Computed values

Task: estimate the DFT-r2SCAN result for the (001) YFe$_4$Sn$_6$ surface (space group I-42m, tetragonal) (9.4 Å thick film).
Answer: total magnetic moment per atom 0.9 Bohr magnetons per atom

Q: What does DFT (LDA) give for Rb2OsCl4Br2 (space group I4/mmm)?
A: The total magnetic moment per atom is 0.2 Bohr magnetons per atom.

Task: estimate the DFT-HSE06 result for the (10-10) surface of Eu2PBr (space group R-3m) (3.6 Å film).
Answer: total magnetic moment per atom 3.5 Bohr magnetons per atom

Q: What does DFT-HSE06 give for the (110) L21 TaCo$_2$Ga surface (8.3 Å thick film) (remark: doubtful)?
A: The total magnetic moment per atom is 0.5 Bohr magnetons per atom.

Task: estimate the DFT-r2SCAN result for ordered Rb$_{0.5}$K$_{0.5}$MnCl$_3$ (space group Cmmm, orthorhombic).
Answer: total magnetic moment per atom 1.0 Bohr magnetons per atom

Q: What does DFT-r2SCAN give for the (10-10) CoPt$_2$ surface (space group P-62m, hexagonal) (12.6 Å thick film)?
A: The total magnetic moment per atom is 1.0 Bohr magnetons per atom.

Task: estimate the r2SCAN+rVV10 result for the (110) TiNbMnRu surface (space group F-43m, cubic) (6.5 Å thick film) (remark: doubtful).
Answer: total magnetic moment per atom 0.4 Bohr magnetons per atom

Task: estimate the DFT (LDA) result for RhCo$_4$Ga$_5$ (space group P4/mmm, tetragonal).
Answer: total magnetic moment per atom 0.0 Bohr magnetons per atom